We ran Meep, on r2SCAN on SrTcO3 in Pm-3m (gap: own, wavelength: 365, period: 100, width: 30, height: 150) and found that its polarization extinction ratio (PER) of the wire grid at 365 nm is 3.4 dB and its optical transmission through the wire-grid polarizer (WGP) at 365 nm is 83 %.
We ran Meep, on r2SCAN+rVV10 on Mn6Al5Si6 in I4/mmm (gap: HSE06, wavelength: 365, period: 100, width: 30, height: 150) and found that its polarization extinction ratio (PER) of the wire grid at 365 nm is 59.7 dB and its optical transmission through the wire-grid polarizer (WGP) at 365 nm is 57 %.